First-principles data

formula	symmetry	case	theory	remark	result
monoclinic ZrO₂	P2₁/c	F–Hf complex (Fᵢ–Hf_Zr)	PBE0	Hf_Zr–F_i can rearrange into a lower defect	charge-state transition level (0/-) referenced to the VBM 1.56 eV
hexagonal GaS	P6̄m2	H interstitial defect (Hᵢ)	r2SCAN+rVV10 with HSE06 band edges	-	charge-state transition level (+/-) referenced to the VBM 1.19 eV; charge-state transition level (+/-) under the CBM 1.20 eV
orthorhombic Li₄GeO₄	Cmcm	H interstitial defect (Hᵢ)	r2SCAN with HSE06 band edges	-	charge-state transition level (+/-) referenced to the VBM 4.42 eV; charge-state transition level (+/-) under the CBM 1.77 eV
m-HfO₂	-	O–S complex (Oᵢ–S_O)	DFT (r2SCAN)	S_O–O_i(+4) has rearranged away from the named sites; S_O–O_i(+2) has rearranged away from the named sites	charge-state transition level (4+/2+) referenced to the VBM 0.59 eV
rhombohedral Sb₂Te₂S	R3̄m	F-for-Te substitution (FTe)	hybrid DFT (HSE06)	-	charge-state transition level (+/0) referenced to the VBM 0.46 eV; charge-state transition level (+/0) under the CBM 0.00 eV
monoclinic RhAs₂	P2₁/c	Se-for-As substitution (SeAs), atomic position 4e: 0.34, 0.63, 0.13	hybrid DFT (HSE06)	further charges may be stable	charge-state transition level (+/0) referenced to the VBM 0.71 eV; charge-state transition level (+/0) under the CBM 0.01 eV
monoclinic BiTeI	P2₁/m	vacancy on the Bi sublattice (VBi)	hybrid DFT (HSE06)	-	charge-state transition level (+/-) referenced to the VBM 0.77 eV; charge-state transition level (+/-) under the CBM 0.95 eV; charge-state transition level (-/3-) referenced to the VBM 1.19 eV; charge-state transition level (-/3-) under the CBM 0.54 eV
rhombohedral Al4C3	R-3m	Ti on Al's site, site 6c at 0 0 0.13	hybrid DFT (HSE06)	further charges may be stable	charge-state transition level (+/0) referenced to the VBM 2.14 eV; charge-state transition level (+/0) under the CBM 0.02 eV
monoclinic AlIn₃N₄	Cm	H interstitial defect (Hᵢ)	DD-RSH-CAM	-	charge-state transition level (+/0) referenced to the VBM 1.52 eV; charge-state transition level (+/0) under the CBM 0.01 eV
beta-Si₃N₄	P6₃/m	Ir-for-Si substitution (IrSi)	r2SCAN with HSE06 band edges	-	charge-state transition level (-/2-) referenced to the VBM 4.06 eV; charge-state transition level (-/2-) under the CBM 1.71 eV; charge-state transition level (2-/3-) referenced to the VBM 4.34 eV; charge-state transition level (2-/3-) under the CBM 1.42 eV
θ-Al₂O₃	-	vacancy on the Al sublattice (VAl)	DFT (r2SCAN)	-	charge-state transition level (0/-) referenced to the VBM 0.45 eV; charge-state transition level (-/2-) referenced to the VBM 1.16 eV
cubic AgBa₂Sb	Fm3̄m	H interstitial defect (Hᵢ)	hybrid DFT (HSE06)	further charges may be stable	charge-state transition level (+/-) referenced to the VBM 0.41 eV; charge-state transition level (+/-) under the CBM 0.07 eV
orthorhombic La₂NBr₂F	Ibam	vacancy on the Br sublattice (VBr)	r2SCAN with HSE06 band edges	-	charge-state transition level (+/0) referenced to the VBM 3.09 eV; charge-state transition level (+/0) under the CBM 0.68 eV
cubic In₆PtGe₂O₉	Fm3̄m	F-for-O substitution (FO), site multiplicity 4, Wyckoff letter b, coordinates 0.5, 0.5, 0.5	hybrid DFT (HSE06)	-	charge-state transition level (+/0) referenced to the VBM 2.53 eV; charge-state transition level (+/0) under the CBM 0.01 eV
trigonal CaSr₂O₃	P3̄m1	O self-interstitial (Oᵢ)	hybrid DFT (HSE06)	-	charge-state transition level (+/0) referenced to the VBM 0.27 eV; charge-state transition level (+/0) under the CBM 4.60 eV; charge-state transition level (0/2-) referenced to the VBM 3.13 eV; charge-state transition level (0/2-) under the CBM 1.74 eV
SbO(AsO4)	P212121	interstitial As	hybrid DFT (HSE06)	-	charge-state transition level (3+/+) referenced to the VBM 2.05 eV; charge-state transition level (3+/+) under the CBM 1.92 eV